TM gives Mg2Zn4Se5Te (space group Cm) (remark: doubtful: it includes the strain energy of another functional's geometry) a formation energy of -0.7 eV/atom.
r²SCAN+SOC predicts that ordered La3In0.75Al0.25 (space group P4/mmm) (remark: doubtful: it includes the strain energy of another functional's geometry) has a formation energy of -0.3 eV/atom.
r²SCAN+rVV10 predicts that AlBNSb (space group P3m1) has a formation energy of 0.1 eV/atom.
vdW-DF-cx predicts that NbHgI4 (space group C2/m) (remark: doubtful: it relaxed to a cell whose proportions differ from the given one's by over 8%) has a formation energy of -0.7 eV/atom.
HSE06 gives Sn5Co2Lu4 (space group C2/m) (remark: doubtful: it includes the strain energy of another functional's geometry) a formation energy of -0.5 eV/atom.
SevenNet-0 (machine-learned potential) predicts that Sc4Y3GdO12 (space group Pm) has a formation energy of -3.6 eV/atom.
LDA predicts that hexagonal FeGe (space group P6/mmm) has a formation energy of -0.2 eV/atom.
TPSS gives PbIn2Cl2Br2 (space group C2/m) (remark: doubtful: it includes the strain energy of another functional's geometry) a formation energy of -0.9 eV/atom.
PET-OMat-S (machine-learned potential) predicts that BSe (space group P63/mmc) (remark: doubtful: it includes the strain energy of another functional's geometry) has a formation energy of 1.1 eV/atom.
LDA predicts that SnH4 (space group I-43m) (remark: doubtful: it includes the strain energy of another functional's geometry) has a formation energy of 0.2 eV/atom.
SevenNet-l3i5+D3(BJ) (machine-learned potential) gives ordered Sn0.5Ge0.5O2 (space group I-4m2) a formation energy of -1.6 eV/atom.
r²SCAN predicts that AlFeGe (space group Pnma) has a formation energy of 0.0 eV/atom.
RPA@r²SCAN gives Rh3Nb (space group P63/mmc) a formation energy of -0.6 eV/atom.
HSE06 gives AlGa2B2As5 (space group R3m) (ordered R3m structure with 30% unlike-atom pairs) a formation energy of -0.2 eV/atom.
LDA predicts that GaKTe2 (space group I-42d) has a formation energy of -0.6 eV/atom.
LDA gives BiCdIn3 (space group P21/m) (remark: doubtful: it includes the strain energy of another functional's geometry) a formation energy of 0.0 eV/atom.
HSE06 predicts that CoLuF5 (space group C2/c) has a formation energy of -3.5 eV/atom.
PBEsol gives TaRbI6 (space group R-3m) (remark: doubtful: it relaxed to a cell whose proportions differ from the given one's by over 8%) a formation energy of -0.9 eV/atom.
MACE-MPA-0 (machine-learned potential) gives Co2BaSi (space group P63/mmc) a formation energy of -0.2 eV/atom.
BEEF-vdW gives Zn2Mg4Se5Te (space group P3m1) a formation energy of -1.0 eV/atom.
r²SCAN predicts that Cd2Li2TlRbTe4 (space group C222) has a formation energy of -0.9 eV/atom.
SevenNet-0 (machine-learned potential) predicts that FePtPd3Ir3 (space group Pmm2) has a formation energy of 0.1 eV/atom.
PET-OMAD-S (machine-learned potential) gives PbSnPd5 (space group P4/mmm) a formation energy of -0.4 eV/atom.
WC gives Pt6GeSi2 (space group Fmmm) (remark: doubtful: it includes the strain energy of another functional's geometry) a formation energy of -0.6 eV/atom.